- PdNi7Ge4Si4 (Pm), +1.5% biaxial strain in the (001) plane: PBE lattice parameter a 5.901 angstrom, cell parameter along the b axis 3.450 angstrom, lattice parameter c 10.63 angstrom, crystal density 7.057 g/cm^3, average nearest-neighbor distance 2.346 angstrom, minimum first-shell distance around Si 2.297 angstrom
- lonsdaleite-type elemental tin, -1% biaxial strain in the (11-20) plane: PBEsol lattice parameter a 4.585 angstrom, lattice parameter c 7.500 angstrom, crystal density 5.725 g/cm^3, average nearest-neighbor distance 2.811 angstrom, minimum first-shell distance around Sn 2.811 angstrom, longest Sn–neighbour distance in the first coordination sphere 2.822 angstrom [experiment: unstrained Sn (white, tetragonal, I41/amd): density 7.31 g/cm³ (298 K)]
- Ga2AlB3N6 (P3m1): PBE+D3(BJ) lattice parameter a 2.636 angstrom, lattice parameter c 19.89 angstrom, crystal density 3.924 g/cm^3, average nearest-neighbor distance 1.766 angstrom
- YSc5N6 (P-3m1): PBEsol lattice parameter a 3.209 angstrom, lattice parameter c 15.72 angstrom, crystal density 4.709 g/cm^3, average nearest-neighbor distance 2.262 angstrom, minimum first-shell distance around N 2.253 angstrom, longest N–neighbour distance in the first coordination sphere 2.352 angstrom